Compound; Symmetry; System; Method; Remark; Result
non-crystalline In–Ga–Zn oxide with [In]:[Ga]:[Zn] = 2:2:1; -; O atom (bonded to 1 In, 2 Ga and 1 Zn at 1.86 to 2.18 Å), defect-free, melt-quenched sample 1; HSE06 on r²SCAN geometries; "such values missed their lab check; a learned potential made the glass"; ¹⁷O quadrupole coupling C_Q (eQV_zz/h) -3.41 MHz
C₂H₅* → CH₃CH* + H* on Ru(10-11); -; -; RPBE//rev-vdW-DF2; -; transition-state energy relative to the adsorbed reactant 0.28 eV
α-cristobalite SiO2(101) with 4.9 F per nm²; -; ligand transfer F* + AlCl(CH3)2 → Cl* + AlF(CH3)2, which hands Cl to a top Si atom (originally bonded to 3 O and 1 F), 1.63 nm² cell; rev-vdW-DF2//r²SCAN+rVV10; "not checked against measurements; the by-product is still bonded"; "reaction energy before product desorption, relative to the separated reactants 0.11 eV; desorption energy (E_des) of the gas-phase product 0.12 eV"
wurtzite GaN; P6₃mc, hexagonal; nitrogen antisite on the gallium site (N_Ga), charge +1, C3v symmetry, local vibrational mode: the 2nd highest of 5, mainly a stretch of N-N, degenerate, in a phonon gap; r2SCAN; its lab check passed, but had no case like this; "harmonic wavenumber shift Δν for ¹⁵N-for-¹⁴N substitution at the defect's nitrogen atom -2.8 cm-1; ¹⁴N → ¹⁵N isotope shift of the harmonic frequency for an N atom 1.51 Å from the defect N atom -6.1 cm-1"
wurtzite Al₀.₆₇Sc₀.₃₃N with 2.08% Mg and 2.08% Ti on the cation sublattice; -; relaxed lattice parameters and positions (zero stress), one Al₃₀Sc₁₆TiMgN₄₈ SQS, no configurational averaging; HSE06; not checked against measurements; "lattice parameter a 3.275 Å; c 4.988 Å"
the gas-phase reaction SeI → Se + I; -; -; a collision-limit estimate on r²SCAN-D4//PBE0-D3(BJ); "not checked against measurements; spin-orbit coupling is treated only roughly"; "log10 of the upper-bound first-order rate constant (s⁻¹) in the high-pressure limit at 200 °C -7.9; log10 of the upper-bound first-order rate constant (s⁻¹) in the high-pressure limit at 300 °C -4.0; log10 of the upper-bound first-order rate constant (s⁻¹) in the high-pressure limit at 400 °C -1.2"
diamond cubic Si; Fd-3m; B on Si's site next to a vacancy of Si, net spin 0 μB at charge +1 and 1 μB at charge 0; HSE06; -; "ε(+/0) − Ev 0.24 eV; Ec − ε(+/0) 0.90 eV"
adsorbed CH₂CH on Si-terminated NiSi₂(111); -; -; RPBE//rev-vdW-DF2; the same calculation in rev-vdW-DF2 missed its lab check; E_f (vs. CH₄(g), H₂(g)) 2.42 eV
a-InGaZnO₄ obtained at a quenching rate of 270 K ps⁻¹; -; Zn atom (bonded to 4 O at 1.92 to 2.13 Å), defect-free, melt-quenched sample 3; LAK on r²SCAN geometries; "such values missed their lab check; a learned potential made the glass"; electric quadrupole interaction constant C_Q(⁶⁷Zn) 28.7 MHz
bare (110) face of RuAl; -; "C atom (in CO; bonded to O, and to Ru of the surface) of reacted COS (split into CO (on Ru) and S (on Al and Ru)), coverage = 1.00/nm2"; r²SCAN+rVV10; other products may be lower; "length of the C–O bond 1.15 Å; C–Ru bond length to the surface 1.87 Å; Δz above the uppermost heavy atom of the adsorbate-free surface 2.0 Å"
isolated neutral Y–Pd diatomic system; -; lowest potential curve found, separated-atom asymptote set to zero; scalar-relativistic ωB97M-V; not checked against measurements; "interaction energy at a separation of 0.3 Å 10663.6 eV; interaction energy at a separation of 0.35 Å 7269.3 eV; interaction energy at a separation of 0.4 Å 5136.1 eV; interaction energy at a separation of 0.45 Å 3608.2 eV; interaction energy at a separation of 0.5 Å 2609.3 eV; interaction energy at a separation of 0.6 Å 1478.8 eV"
the gas-phase abstraction Ru(EtCp)(dmpd) + H → Ru(CH3C(CH2)CHC(CH2)CH2)(EtCp) + H2; -; dmpd: 2,4-dimethylpentadienyl; PW6B95-D3(BJ)//ωB97X-D3(BJ); the same calculation in ωB97M-V missed its lab check on activation energies; enthalpy of activation at 298 K (doublet pathway, from separated reactants) 15.8 kJ/mol